OFR2 run on Ca4N4SeS (C2) (remark: doubtful: it includes the strain energy of another functional's geometry) finished: energy of mixing ΔE_mix (reference states: Ca2N2S and Ca2N2Se, both in space group C2/c) = 2.437 meV per atom
HSE run on In (I4/mmm), (100) biaxial strain, ε = +3% finished: density of states within about 0.2 eV of the Fermi energy = 0.393 states/eV per atom, mean carrier speed at the Fermi energy = 17.00 10⁵ m/s
r²SCAN run on Ba2HfS4 (I4/mmm), (001) biaxial strain, ε = -2.25% finished: volume = 26.7 Å³ per atom
DFT-LDA run on YNi3Si2 (Cmmm) (remark: doubtful: it includes the strain energy of another functional's geometry) finished: ΔEf = -0.77 eV/atom